Calculated properties

r²SCAN predicts that ScZrRuCo in F-43m has a density of states within about 0.4 eV of the Fermi level of 0.481 states/eV per atom.
HSE predicts that Ag3 Mg2 Sc2(0001) surface in R-3m, #166 (film 14.2 angstroms in thickness) has a density of states within about 0.2 eV of the Fermi level of 0.554 states/eV per atom.
GGA-PBEsol predicts that Bi1 Sb1 Sn1 Zn1 in Cc, #9 has a volume of 32.3 Å³ per atom.
HISS gives Ag2 Br2 Cl3 Cs3(100) surface in I4/mmm, #139 (film 5.1 angstroms in thickness) an electron affinity of 2.03 eV.
PET-OMAD-S (machine-learned potential) gives Al2 As1 Bi1(110) surface in I-42d, #122 (film 8.5 angstroms in thickness) a surface energy of 0.55 J/m².
GGA-PBEsol gives a neutral missing tantalum atom in Ca1 Ge1 Ta1 in P4/nmm, #129 (calculated in a cell of 24 atoms) a density of states within about 0.4 eV of the Fermi level of 0.695 states/eV per atom.
PET-MAD-S 1.6 (machine-learned potential) gives Ag1 Cu1 Ga2 Se4 in Amm2, #38 a bulk modulus of 60 GPa.
GGA-PBEsol predicts that a (100)-oriented slab of Al1 Cu1 Zn2 (ca. 9 Å thick, in the ordered crystal's own setting) has a work function of 4.51 eV.